- K4Tc2OCl10 (space group I4/mmm): r²SCAN+rVV10 n-type DOS effective mass 17 m₀, conduction-band effective DOS at 300 K 1.8e+21 cm^-3, energy offset of the next same-spin conduction band 0.00 eV, effective mass (holes) 4.7 m₀, DOS effective mass m*_DOS (holes) 9.1 m₀, VB effective density of states at 300 K 6.9e+20 cm^-3